Within transition-state theory on rev-vdW-DF2//r2SCAN+rVV10, the reaction MoCl5 → MoCl4* + Cl* at a full inhibitor layer of benzoic acid (bound by PhCOOH + OH* → C7H5O2* + H2O; 4.5 per nm²), less one molecule per cell, on a-Al2O3 (7.2 OH/nm²) (cell footprint 1.11 nm², gas pressure set to 10 Pa) (remark: not checked against measurements; from a constrained structure, not a true saddle; one patch of a glass that a learned potential made; the slab has a lower form; with estimated vibrations) is found to have a lg(k/s⁻¹) for the reaction starting from the adsorbed state, 400 °C of 0.5.
Within transition-state theory on rev-vdW-DF2//r2SCAN+rVV10, the reaction [C4H9S]* + Ru(tmm)(CO)3 → [C4H9S]Ru(tmm)(CO)2* + CO (Ru(tmm)(CO)3 = tricarbonyl(trimethylenemethane)ruthenium) at a full inhibitor layer of butanethiol (bound by BuSH → C4H9S* + ½ H2; 5.9 per nm²) on Cu (100), bare (cell footprint 1.01 nm², gas pressure set to 10 Pa) (remark: not checked against measurements; from a constrained structure, not a true saddle; with estimated vibrations) is found to have a lg(k/s⁻¹) for the reaction starting from the adsorbed state, 250 °C of -49.7.
The reaction Si2Cl6 → Si(SiCl3)Cl2* + Cl* at a full inhibitor layer of aniline (bound by aniline → C6H6N* + ½ H2; 4.5 per nm²) on bare TiN(100) (1.78 nm² cell, gas at 10 Pa) was studied in transition-state theory on rev-vdW-DF2//r2SCAN+rVV10 (remark: not checked against measurements; from a constrained structure, not a true saddle; its electronic state is in doubt; the top may be a constrained point on the way into the layer; with estimated vibrations), where its lg(k/s⁻¹) for the reaction starting from the adsorbed state, 400 °C equals -3.7.
The reaction O-[C5H13O2Si]* + MoO2Cl2 → O-MoOCl2(O[C5H13O2Si])* at a full inhibitor layer of trimethoxy(propyl)silane (bound by Si(nPr)(OMe)3 + H* → SiC5H13O2* + CH4O; 2.0 per nm²), less one molecule per cell, on amorphous WO3 with 4.1 OH/nm² (model of the native oxide on W) (cell footprint 1.46 nm², gas pressure set to 10 Pa) was studied in transition-state theory on optB88-vdW//r2SCAN+rVV10 (remark: not checked against measurements; from a constrained structure, not a true saddle; one patch of a glass that a learned potential made; with estimated vibrations), where its lg(k/s⁻¹) for the reaction starting from the adsorbed state, 400 °C equals -0.9.
The reaction [C8H17O3P]H* + Hf(NMe2)4 → [C8H17O3P]Hf(NMe2)3* + HNMe2 (Hf(NMe2)4 = tetrakis(dimethylamido)hafnium) at a full inhibitor layer of octylphosphonic acid (bound by OctPO3H2 + OH* → PC8H17O3* + H* + H2O; 5.0 per nm²), less one molecule per cell, on a-HfO2 (6.7 OH/nm²) (cell footprint 1.19 nm², gas pressure set to 10 Pa) was studied in transition-state theory on HSE06-D3(BJ)//r2SCAN+rVV10 (remark: not checked against measurements; from a constrained structure, not a true saddle; one patch of a glass that a learned potential made; the reference layer relaxed to a lower form; with estimated vibrations), where its lg(k/s⁻¹) for the reaction starting from the adsorbed state, 250 °C equals -39.4.
The reaction Ru(tmm)(CO)3 → Ru(tmm)(CO)2* + CO (Ru(tmm)(CO)3 = tricarbonyl(trimethylenemethane)ruthenium) at a full inhibitor layer of butanethiol (bound by BuSH + NH2* → C4H9S* + NH3; 3.4 per nm²) on NH2/H-terminated Si(100)-(2×1) (one of each per dimer, all NH2 on the same side of the dimer row) (cell footprint 1.18 nm², gas pressure set to 10 Pa) was studied in transition-state theory on rev-vdW-DF2//r2SCAN+rVV10 (remark: not checked against measurements; a higher saddle may lie on the way; with estimated vibrations), where its lg(k/s⁻¹) for the reaction starting from the adsorbed state, 250 °C equals -9.4.
Within transition-state theory on rev-vdW-DF2//r2SCAN+rVV10, the reaction O-H* + HfCp(NMe2)3 → O-Hf(C5H5)(NMe2)2* + HNMe2 (HfCp(NMe2)3 = (cyclopentadienyl)tris(dimethylamido)hafnium) at a full inhibitor layer of CF3COOH (bound by CF3COOH + OH* → C2O2F3* + H2O; 3.4 per nm²), less one molecule per cell, on a-SiO2 (4.1 OH/nm²) (cell footprint 1.45 nm², gas pressure set to 10 Pa) (remark: not checked against measurements; one patch of a glass that a learned potential made; the slab has a lower form; with estimated vibrations) is found to have a lg(k/s⁻¹) for the reaction starting from the adsorbed state, 250 °C of 12.0, a log10 kr (reverse reaction, kr in s⁻¹) at 250 °C of 12.9 and a log10 of the reaction probability per impingement at T = 250 °C of -1.9.
Within transition-state theory on optB88-vdW//r2SCAN+rVV10, the reaction [C4H9S]* + HfCpCl3 → Cl* + [C4H9S]Hf(C5H5)Cl2 (HfCpCl3 = trichloro(cyclopentadienyl)hafnium) at a full inhibitor layer of butanethiol (bound by BuSH → C4H9S* + ½ H2; 5.7 per nm²), less one molecule per cell, on Ru (0001), bare (cell footprint 1.57 nm², gas pressure set to 10 Pa) (remark: not checked against measurements; from a constrained structure, not a true saddle; with estimated vibrations) is found to have a lg(k/s⁻¹) for the reaction starting from the adsorbed state, 250 °C of -4.1.